Calculations on Hf₃S₅Te (P31m) with PBE0 yield a calculated band gap of 2.1 eV.